At the r2SCAN+rVV10 level, the band of the Si-O stretch of OH bonded to Si (mixed with the bend of OH bonded to Si; motion of the slab's own bonds; 5 modes per cell) at the reacting site before the step O-H* + RuCp2 → O-Ru(C5H5)* + CpH on α-cristobalite SiO2(101) surface with 4.9 single silanol groups per nm² (1.6 nm² per periodic cell) (remark: such values missed their lab check in r2SCAN+rVV10) shows an intensity-weighted band center in the harmonic approximation of 915 cm-1 and a harmonic vibrational frequency upon H-to-D isotopic substitution of 873 cm-1.

According to r2SCAN+rVV10, the band of the twist of SiH2 bonded to two Ge (one mode per cell) at the reacting site before the step SiH2* → SiH* + H* (bridging neighbouring atoms of two dimers in one row (Ge and Ge)) on otherwise clean Si(001) (2 × 1), top layer Ge (2.4 nm² per periodic cell) has a harmonic vibrational wavenumber ν̃ of 577 cm-1 and a harmonic vibrational frequency upon H-to-D isotopic substitution of 411 cm-1.

At the PBEsol at r2SCAN's lattice level, the (Ge(Y)–Si(Y)) defect complex in cubic Y2O3 in Ia-3 (charge +2, C1 symmetry, local vibrational mode: the highest of 4 found about its light atoms, mainly a stretch of O-Si) (remark: its lab check passed, but had no case like this) shows an ω_harm of 795 cm-1.

According to r2SCAN+rVV10, the band of the Ru-C stretch of CH bonded to two C and Ru (2 modes per cell) at the reacting site after the step O-H* + Ru(EtCp)(dmpd) → O-Ru(EtCp)* + Hdmpd (dmpd = 2,4-dimethylpentadienyl) on (-111) facet of monoclinic HfO2 hydroxylated to 2.3 terminal and 2.3 bridging OH sites per nm² (1.3 nm² per periodic cell) (remark: such values missed their lab check in r2SCAN+rVV10; the product may have lower forms) has an intensity-weighted band center in the harmonic approximation of 431 cm-1 and a harmonic vibrational frequency upon H-to-D isotopic substitution of 401 cm-1.